At the HSE06 on r2SCAN geometries level, Al on Si's site at the C core of the basal 90° Shockley partial in SiC (P63mc) (4H polytype, Burgers vector 1/3⟨1-100⟩, line along ⟨11-20⟩, glide plane (0001), core structure: glide set, with the double-period reconstruction, one defect per 12.3 Å of line) (remark: the same calculation in r2SCAN missed its lab check in Si) shows a dislocation binding energy of the defect with charge -1, positive if attractive of 0.49 eV.
At the DFT-r2SCAN level, S interstitial at the interstitial-type Frank partial dislocation in silicon (Fd-3m) (Burgers vector 1/3⟨111⟩, line along ⟨110⟩, fault plane (111), core structure: 5/7 ring, with every atom fourfold, one defect per 15.4 Å of line) (remark: this method missed its lab check) shows a defect–dislocation interaction energy, attraction counted as positive, Fermi energy 0.16 eV above the valence band edge of 2.22 eV and a defect–dislocation interaction energy, attraction counted as positive, Fermi energy 0.42 eV above the valence band edge of 2.22 eV.
According to DFT-PBEsol, copper solute on a ruthenium site at an edge ⟨a⟩ dislocation on the basal plane of ruthenium (P6_3/mmc) (b = 1/3⟨11-20⟩, line direction ⟨1-100⟩, slip plane (0001), one defect per 9.3 Å of dislocation line) (remark: the same calculation in r2SCAN missed its lab check in other metals) has a dislocation binding energy Eb (Eb > 0 means attraction) of 0.91 eV.
According to dielectric-dependent r2SCAN hybrid on r2SCAN geometries, Si on Ga's site at the As core of the 30° Shockley partial in GaAs (F-43m) (Burgers vector 1/6⟨112⟩, line along ⟨110⟩, glide plane (111), core structure: glide set, with its core atoms paired along the line, one defect per 16.0 Å of line) (remark: the same calculation in r2SCAN missed its lab check in Si; includes the potential of a charged line, which depends on the cell) has a dislocation binding energy of the defect with charge +1, positive if attractive of 0.07 eV.
According to DFT-r2SCAN, interstitial copper at an a-type threading edge dislocation (TED) in gallium nitride (P6_3mc) (Burgers vector 1/3⟨11-20⟩, line along [0001], glide plane (1-100), core structure: 5/7 ring, one defect per 10.4 Å of line) (remark: this method missed its lab check in Si) has a dislocation binding energy of the defect with charge +1, positive if attractive of 3.51 eV.
At the RPBE on PBEsol geometries level, Ir solute substituting for Mo at the edge dislocation with Burgers vector 1/2⟨111⟩ in molybdenum (Im-3m) (b = 1/2⟨111⟩, line direction ⟨112⟩, slip plane (110), defect spacing of 7.7 Å along the line) (remark: the same calculation in r2SCAN missed its lab check in other metals) shows a dislocation binding energy Eb (Eb > 0 means attraction) of 1.02 eV.
According to DFT-PBEsol, substitutional Ti (W site) at the 1/2⟨111⟩ dislocation of screw character in tungsten (Im-3m) (b = 1/2⟨111⟩, line direction ⟨111⟩, defect spacing of 8.2 Å along the line) (remark: the same calculation in r2SCAN missed its lab check; only the best place tried, as it's hardly bound or is repelled) has a dislocation binding energy Eb (Eb > 0 means attraction) of 0.00 eV.
According to RPBE on PBEsol geometries, Ru on Cu's site at the 1/2⟨110⟩ 60° dislocation in Cu (Fm-3m) (Burgers vector 1/2⟨110⟩, line along ⟨110⟩, glide plane (111), one defect per 7.6 Å of line) (remark: the same calculation in r2SCAN missed its lab check) has a dislocation binding energy Eb (Eb > 0 means attraction) of 0.03 eV.
According to DFT-PBEsol, Co on Al's site at the 1/2⟨110⟩ 60° dislocation in Al (Fm-3m) (Burgers vector 1/2⟨110⟩, line along ⟨110⟩, glide plane (111), one defect per 8.5 Å of line) (remark: the same calculation in r2SCAN missed its lab check) has a dislocation binding energy Eb (Eb > 0 means attraction) of 0.40 eV.
According to RPBE on PBEsol geometries, substitutional P on the Ir site at the 1/2⟨110⟩ 60° dislocation in iridium (Fm-3m) (b = 1/2⟨110⟩, line direction ⟨110⟩, slip plane (111), defect spacing of 8.1 Å along the line) (remark: the same calculation in r2SCAN missed its lab check in other metals) has a dislocation binding energy Eb (Eb > 0 means attraction) of 1.41 eV.
At the DFT-r2SCAN level, H interstitial at the perfect screw dislocation in germanium (Fd-3m) (Burgers vector 1/2⟨110⟩, line along ⟨110⟩, core structure: glide set, reconstructed with a double period, one defect per 16.1 Å of line) (remark: this method missed its lab check in Si; the clean dislocation would itself be charged) shows an Eb to the dislocation, attraction positive, EF − E_VBM = 48% of Eg, q = 0 at the core and +1 in the bulk of 0.86 eV.